Calculated properties

Calculations on the (113) surface of Sc2IrGa8 (P4/mmm) with DFT-r2SCAN yield a surface formation energy of 1.05 J m-2. Calculations on Ag<sub>2</sub>BeSnTe<sub>4</sub> (I-4) with G₀W₀@r2SCAN (with r2SCAN's spin-orbit coupling added) yield a calculated direct bandgap E<sub>g</sub>,dir (G0W0 with SOC) of 1.07 eV and a calculated ΔE<sub>g</sub> (direct minus fundamental, SOC-corrected G0W0) of 0.04 eV. Calculations on BaLa<sub>2</sub>O<sub>4</sub> (Fd-3m) with r2SCAN+rVV10 yield a compression modulus of 95 GPa. With DFT-r2SCAN, we obtain for RbEr<sub>2</sub>Cu<sub>3</sub>Se<sub>5</sub> (Cmcm) (remark: 4f levels left out) a calculated bandgap of 1.44 eV. With DFT-r2SCAN, we obtain for the (11-23) surface of Hf2Os3Al (R-3m) a WF of 4.39 eV. With DFT-r2SCAN, we obtain for TiV<sub>5</sub>C<sub>3</sub> (C2/m) a particle elongation (Gibbs–Wulff construction) of 1.02, a flatness of the equilibrium crystal habit of 1.06, a weighted surface energy of the Wulff shape of 2.95 J m-2, a nanoparticle formation energy (size 5 nm) of -0.286 eV/atom and a sphericity of the Wulff shape of 0.96. Calculations on Ca<sub>7</sub>Tl<sub>3</sub>N<sub>2</sub> (Cmmm) with DFT-r2SCAN yield a crystal density of 5.21 g/cm³, a formation energy ΔE<sub>cp</sub> relative to the most competing phases of 7 meV/atom, an atomisation energy per atom of 3.29 eV/atom and an electronic DOS g(E<sub>F</sub>) of 0.42 per eV per atom. With r2SCAN+rVV10, we obtain for MgCd<sub>2</sub>ZnSe<sub>4</sub> (I-42m) a shear elastic modulus of 18 GPa and a modulus of elasticity in tension of 48 GPa.